DFT results

* Hf5TiC2N4 (P-3m1), v_Hf^{0} defect (site 3 of 3), 36-site supercell: r²SCAN mean outward NN displacement Δr around the defect 0.071 Å, max. displacement of host atoms 0.072 Å
* (11-20)-oriented Rb2LiAlF6 surface (P-3m1), 5.9 Å thick: r²SCAN surface formation energy 0.3 J/m²
* ScMn4Al8 (I4/mmm), v_Al^{0} defect (14-fold site), 26-site supercell: r²SCAN mean outward NN displacement Δr around the defect -0.014 Å, max. displacement of host atoms 0.109 Å
* Cd6ZnS2Se5 (R3m), v_Cd^{0} defect (site 1 of 6), 42-atom cell, chemical potentials of the pure elements: r2SCAN+D4 (remark: doubtful: it includes the strain energy of another functional's geometry) defect formation energy 3.9 eV